With r2SCAN with HSE06 band edges, we obtain for a Ca antisite on the Zr site (CaZr) in gittinsite (CaZrSi2O7) a charge-state transition level (−2/−1) referenced to the VBM of 2.29 eV and a charge-state transition level (−2/−1) under the CBM of 4.30 eV.
Calculations on a N substitutional on O (NO) in CaZnOS (P63mc) with r2SCAN with HSE06 band edges yield a charge-state transition level (0/+1) referenced to the VBM of 0.48 eV, a charge-state transition level (0/+1) under the CBM of 3.56 eV, a charge-state transition level (−1/0) referenced to the VBM of 1.85 eV and a charge-state transition level (−1/0) under the CBM of 2.19 eV.
Calculations on a missing Dy atom (VDy) in Dy3CuGeSe7 (P63) with DFT-HSE06 (remark: 4f levels left out) yield a charge-state transition level (−3/−2) referenced to the VBM of 0.86 eV and a charge-state transition level (−3/−2) under the CBM of 1.18 eV.
Calculations on Ca vacancy in CaF2 (Fm-3m) with DFT-r2SCAN (remark: the host may rearrange around v_Ca(+1); a lower state of v_Ca(+1) may be missing; the host may rearrange around v_Ca(0)) yield a charge-state transition level (0/+1) referenced to the VBM of 0.13 eV.
Calculations on interstitial Ta (Ta_i) in monoclinic HfO2 (P21/c) with DD-RSH-CAM yield a charge-state transition level (+4/+5) referenced to the VBM of 2.80 eV, a charge-state transition level (+4/+5) under the CBM of 4.06 eV, a charge-state transition level (+3/+4) referenced to the VBM of 3.68 eV, a charge-state transition level (+3/+4) under the CBM of 3.19 eV, a charge-state transition level (+2/+3) referenced to the VBM of 4.02 eV and a charge-state transition level (+2/+3) under the CBM of 2.85 eV.
With DFT-HSE06, we obtain for interstitial Fe (Fe_i) in molybdenite (MoS2) (P63/mmc) a charge-state transition level (+1/+2) referenced to the VBM of 0.48 eV, a charge-state transition level (+1/+2) under the CBM of 0.98 eV, a charge-state transition level (0/+1) referenced to the VBM of 1.28 eV and a charge-state transition level (0/+1) under the CBM of 0.18 eV.
Calculations on a La substitutional on Ca (LaCa) in SrCaMgSbAs (Cmc21) with r2SCAN+rVV10 with HSE06 band edges yield a charge-state transition level (0/+1) referenced to the VBM of 1.54 eV and a charge-state transition level (0/+1) under the CBM of 0.02 eV.
Calculations on a missing Se atom (VSe) in monoclinic As2Se3 (4e (0.13, 0.62, 0.6)) with DFT-HSE06 (remark: further charges may be stable) yield a charge-state transition level (0/+2) referenced to the VBM of 0.34 eV, a charge-state transition level (0/+2) under the CBM of 1.74 eV, a charge-state transition level (−1/0) referenced to the VBM of 1.86 eV and a charge-state transition level (−1/0) under the CBM of 0.21 eV.
Calculations on the F-Ta pair (FO–TaHf) in ordered Hf0.5Zr0.5O2 (Pc) (chemically ordered alloy) with PBE0 (remark: F_O–Ta_Hf(-6) may not be converged; some electrons of F_O–Ta_Hf(-6) may be the host's own) yield a charge-state transition level (−6/−2) referenced to the VBM of 5.84 eV.
With r2SCAN+rVV10 with HSE06 band edges, we obtain for Rb vacancy in RbGe3As3 (Pnma) a charge-state transition level (−1/0) referenced to the VBM of 0.06 eV and a charge-state transition level (−1/0) under the CBM of 1.16 eV.
Calculations on a native Y interstitial (Y_i) in 4M-YSeF with r2SCAN with HSE06 band edges yield a charge-state transition level (+2/+3) referenced to the VBM of 1.30 eV, a charge-state transition level (+2/+3) under the CBM of 1.75 eV, a charge-state transition level (+1/+2) referenced to the VBM of 2.08 eV, a charge-state transition level (+1/+2) under the CBM of 0.97 eV, a charge-state transition level (0/+1) referenced to the VBM of 2.59 eV and a charge-state transition level (0/+1) under the CBM of 0.46 eV.
With r2SCAN with HSE06 band edges, we obtain for a Dy substitutional on Ca (DyCa) in two-layer pseudowollastonite (CaSiO3) (C2/c) (8f site, fractional coordinates 0.09, 0.24, 0.5) (remark: 4f levels left out) a charge-state transition level (−1/+1) referenced to the VBM of 5.70 eV and a charge-state transition level (−1/+1) under the CBM of 0.84 eV.